formula & case & method & remark & result \\
\hline
clean amorphous InGaZnO4 surface & surface O atom (bonded to Ga, Zn and In; 2.1 Å below the surface's top heavy atom) & r2SCAN on r2SCAN+rVV10 geometries & one small patch, and a learned potential made the glass & atoms-in-molecules (AIM) charge on O in the ground state -1.25 e; atoms-in-molecules (AIM) charge on O with the core vacancy present and its charge counted -0.77 e \\
(101) face of alpha-cristobalite SiO2 carrying 4.9 hydroxyls per square nanometre as single silanols & Cl atom (in CH4Cl2HfN; bonded to Hf; one of 2 alike) of the adsorbed product of the step O-HfCl3* + MeNH2 → O-HfCl2(NHMe)* + HCl (earlier: HfCl4 binds at O-H and loses Cl as HCl), θ = 0.61 nm⁻² & r2SCAN ΔSCF on r2SCAN+rVV10 geometries & not checked against measurements; the product may have lower forms & Cl 2p3/2 core-level shift with respect to Hf-bound Cl in gaseous HfCl4 -1.42 eV; initial-state contribution to the chlorine 2p3/2 chemical shift from chlorine bonded to hafnium in HfCl4 vapour -0.88 eV; screening contribution to the Cl 2p3/2 binding energy shift with respect to Cl bound to Hf in gaseous HfCl4 -0.54 eV \\